{"compound": "ThCr2Si2-type KNi2Se2", "space_group": "I4/mmm", "system": "(103) surface, no spin", "method": "DFT-PBE", "workfunction [eV]": 3.88}
{"compound": "Yb3GeO(010)", "space_group": "Pnma, #62", "method": "r2SCAN+rVV10", "workfunction [eV]": 2.82}
{"compound": "InLu(101)", "space_group": "P4/mmm, #123", "method": "DFT-PBE", "workfunction [eV]": 3.89}
{"compound": "Rb3W2Co4As6", "space_group": "I4/mmm", "system": "(001) surface", "method": "DFT-r2SCAN", "workfunction [eV]": 1.53}